First-principles data

| crystal | space group | method | bulk modulus [GPa] | measured |
|---|---|---|---|---|
| fcc Ir | Fm-3m | r2SCAN meta-GGA | 380 | bulk modulus = 341 GPa (fcc, 300 K, neon pressure medium, to 70 GPa, XRD compression) |
| LuAgMg$_{4}$S$_{6}$ | Fddd | r2SCAN meta-GGA | 85 | - |
| K$_{2}$CdZn$_{2}$GeTe$_{6}$ | C2/c | r2SCAN meta-GGA | 21 | - |
| WMo3O6 | P1 | r2SCAN+U | 184 | - |
| Dy$_{2}$PCl$_{2}$ | P-3m1 | r2SCAN meta-GGA | 25 | - |
| CdZnSb4 | P212121 | r2SCAN+rVV10 | 43 | - |
| γ-FeO(OH) | Cmc2$_{1}$ | r2SCAN+rVV10 | 100 | FeO(OH) (goethite, Pnma): bulk modulus = 120 GPa (298 K, second-order Birch-Murnaghan fit, K' fixed at 4, diamond anvil cell XRD) |
| Be(OH)$_{2}$ | P2$_{1}$2$_{1}$2$_{1}$ | r2SCAN meta-GGA | 60 | - |
| LiW2O4I2Br3 | P-1 | r2SCAN+rVV10 | 22 | - |
| Au$_{2}$SnSb | P4/mmm | r2SCAN meta-GGA | 86 | - |
| Cu$_{5}$Co$_{4}$AlO$_{10}$ | R-3m | r2SCAN+U | 197 | - |
| Nb5CoAl2 | I4/mcm | DFT (PBEsol) | 171 | - |
| TaOBr$_{3}$ | P2$_{1}$/m | r2SCAN meta-GGA | 20 | - |
| PbSeO3 | R3m | r2SCAN+rVV10 | 37 | - |
| MgAl$_{3}$Si$_{5}$ | P-43m | r2SCAN meta-GGA | 75 | - |
| TiCo2Be | Fm-3m | r2SCAN meta-GGA | 209 | - |
| In$_{3}$AsS$_{3}$ | Cm | r2SCAN+rVV10 | 32 | - |
| (H3O)NO3 | R3 | r2SCAN+rVV10 | 18 | - |
| Ca$_{2}$MgN$_{2}$ | P2$_{1}$/c | r2SCAN meta-GGA | 63 | - |
| Cs$_{6}$Al$_{4}$O$_{8}$(O$_{2}$) | Imm2 | r2SCAN meta-GGA | 21 | - |
| ordered NbSe$_{0.25}$S$_{0.75}$ | P-6m2 | r2SCAN meta-GGA | 180 | - |
| CsRh5S8 | C2/m | r2SCAN meta-GGA | 78 | - |
| AgRhS$_{2}$ | R3m | r2SCAN+rVV10 | 105 | - |
| MnGeO$_{4}$ | Cmmm | r2SCAN meta-GGA | 254 | - |